Simulation summary

HSE06 on r2SCAN+rVV10 geometries run on P21/c HfO2 with 6.25% of the cations replaced by La, charge-balanced by O vacancies at 1.56% site concentration, in-plane lattice fixed to the polar phase's (001) plane at +3% biaxial strain, most stable orientation of this phase, one Hf30La2O63 special quasirandom structure (remark: not checked against measurements) finished: theoretical energy band gap (counting any defect levels) = 5.1 eV
r2SCAN+rVV10 run on antipolar orthorhombic (Pbca) ZrO2 doped with 3.12 cat.% Mg, charge-compensated by oxygen vacancies on 1.56% of the O sites, in-plane lattice fixed to the polar phase's (001) plane at -2% biaxial strain, most stable orientation of this phase, one Zr31MgO63 special quasirandom structure (remark: not checked against measurements) finished: theoretical energy band gap (counting any defect levels) = 4.1 eV
HSE06 on r2SCAN+rVV10 geometries run on 4-layer stack of BN in Ab Bc Ca Ab stacking, stacking listed bottom to top, anions in uppercase (remark: not checked against measurements) finished: theoretical energy band gap = 5.4 eV
rev-vdW-DF2 run on 6-layer MoSe2 nanosheet in an AbA-BcB-CaC-AbA-BcB-CaC arrangement, stacking listed bottom to top, anions in uppercase (remark: not checked against measurements) finished: theoretical energy band gap = 0.8 eV
r2SCAN+rVV10 run on polar AbA BcB configuration of parallel bilayer MoS2, +1% in-plane biaxial strain, sites labeled bottom to top, uppercase for anions and lowercase for cations (remark: not checked against measurements) finished: theoretical energy band gap = 1.1 eV
HSE06 on r2SCAN+rVV10 geometries run on orthorhombic (oIII, Pca2_1) HfO2 with 3.12% of its oxygen sites left vacant without charge compensation, Hf32O62 simulation cell under stress-free conditions, homogeneous 180° switching through the Pbcm structure with oxygen crossing the metal-atom planes finished: theoretical energy band gap (at the transition state) = 2.6 eV
HSE06 on r2SCAN+rVV10 geometries run on (31-40) 180° domain wall in wurtzite ZnSe, IDB*-type boundary kinked every 3½ cells, advancing by displacement of its kinks, biaxially strained by +3% in the plane normal to the polar axis (remark: not checked against measurements; small changes of the gap are unreliable) finished: theoretical energy band gap (of a single domain, on the supercell's k-mesh) = 2.1 eV, theoretical energy band gap (with the walls, on the supercell's k-mesh) = 2.1 eV, ΔE_v (relative to single domain) = 0.03 eV, conduction-band edge shift relative to a single domain = 0.01 eV
PBEsol run on monoclinic (P21/c) Hf0.5Zr0.5O2 with C on 6.25% of the cation sites, stress-free, one quasi-random Hf15Zr15C2O64 cell (remark: not checked against measurements) finished: theoretical energy band gap (counting any defect levels) = 3.8 eV
PBEsol run on Ga-doped tetragonal (P42/nmc) Hf0.5Zr0.5O2 with Ga on 6.25% of cation sites and compensating vacancies on 1.56% of O sites, in-plane lattice fixed to the polar phase's (111) plane at +2% biaxial strain, most stable orientation of this phase, one Hf15Zr15Ga2O63 special quasirandom structure (remark: not checked against measurements; the tetragonal cell is distorted, and is tetragonal only on average) finished: theoretical energy band gap (counting any defect levels) = 4.0 eV
HSE06 on r2SCAN+rVV10 geometries run on Ge-doped polar orthorhombic (Pca2_1) Hf0.5Zr0.5O2 with Ge on 6.25% of the cation sites and uncompensated vacancies on 1.56% of the O sites, cell relaxed to zero stress, single Hf15Zr15Ge2O63 SQS, all units switched together via the tetragonal structure (remark: the tetragonal structure is distorted) finished: theoretical energy band gap (at the transition state) = 4.2 eV
r2SCAN+rVV10 run on wurtzite-type Al0.67Sc0.33N with magnesium substituted on 8.33% and titanium on 8.33% of the cation sites, zero stress, one Al24Sc16Ti4Mg4N48 special quasirandom structure (SQS) (remark: the same calculation in HSE06 missed its lab check) finished: theoretical energy band gap (counting any defect levels) = 2.2 eV
DD-PBE0 on r2SCAN+rVV10 geometries run on 8-formula-unit perovskite SrTiO3 cell containing 1 In and 1 Ta in place of Ti atoms, relaxed to zero stress, lowest-energy configuration sampled, SG P1 (remark: not checked against measurements; functionals give different space groups) finished: theoretical energy band gap = 3.6 eV
PBEsol run on vacancy-compensated Pb-doped Pca2₁ Hf0.5Zr0.5O2, Pb on 9.38% of cation sites and vacancies on 4.69% of O sites, zero stress, one Zr15Hf14Pb3O61 special quasirandom structure (SQS) (remark: not checked against measurements) finished: theoretical energy band gap (counting any defect levels) = 2.8 eV
HSE06 on r2SCAN+rVV10 geometries run on (In, Ta) co-doped monoclinic ZrO2 (P21/c) with 3.12% In and 3.12% Ta on the cation sites, zero stress, one Zr30InTaO64 special quasirandom structure (SQS) (remark: not checked against measurements) finished: theoretical energy band gap (counting any defect levels) = 5.1 eV
HSE06 on r2SCAN+rVV10 geometries run on r-TiO2 (rutile phase), (001)-oriented film strained by 50% of its lattice mismatch with IrO2, P42/mnm phase (remark: not checked against measurements) finished: theoretical energy band gap = 3.4 eV
HSE06 on r2SCAN+rVV10 geometries run on polar orthorhombic (Pca21) HfO2 with Y on 6.25% of the cation sites, compensating vacancies on 1.56% of the O sites and uncompensated vacancies on 1.56% of the O sites, stress-free, one quasi-random Hf30Y2O62 cell, uniform polarization reversal with oxygen crossing the cation planes, through Pbcm finished: theoretical energy band gap (at the transition state) = 1.8 eV